Simulation summary

SrNdAgS$_3$ (C2/m) by DFT-r2SCAN → m$_e$* 0.45 m_0